Formula & Space group & Case & Method & Softest optical mode frequency at q = 0 (negative if unstable) [cm⁻¹] \\
\hline
Nb$_{2}$PbO$_{6}$ & C2/m & ε$_{biax}$ = +1.5% in the (001) plane & MACE-MPA-0 (machine-learned potential) & 50.49 \\
Ta$_{2}$BaSe$_{6}$ & P$\bar{3}$1m & - & SevenNet-l3i5 (machine-learned potential) & 29.55 \\
TiRuGe & P-6m2 & - & DFT-PBEsol & 29.46 \\
Ga$_{2}$Cr & P6/mmm & - & DFT (r2SCAN) & 38.64 \\
ZrY$_{2}$N$_{3}$ & P$\bar{3}$m1 & - & DFT (r2SCAN) & 130.4 \\
TaAlPb$_{2}$O$_{6}$ & Fm$\bar{3}$m & under 6 GPa pressure & SevenNet-0 (machine-learned potential) & -37.89 \\
Pb$_{5}$CdSe$_{3}$Te$_{3}$ & P3m1 & - & PET-OMAD-S (machine-learned potential) & 18.25 \\
Ag$_{2}$TeBr$_{6}$ & R$\bar{3}$ & using the Ag$_{2}$TeCl$_{6}$ cell parameters & HSE06+D3(BJ) & 27.54 \\
CdAuNi$_{2}$ & P4/mmm & - & PET-MAD-S 1.6 (machine-learned potential) & 93.15 \\
Pd$_{7}$V & I4/mmm & uniaxial ε_[110] = +2%, ε$_{⊥}$ = 0 & GFN1-xTB (tight binding) & 81.99 \\
Ni$_{3}$Cd$_{2}$Si & R$\bar{3}$m & - & DFT (LDA) & 111.5 \\
In$_{4}$LaCa & Imm2 & uniaxial [100] strain of -3% & DFT-PBEsol & 35.15 \\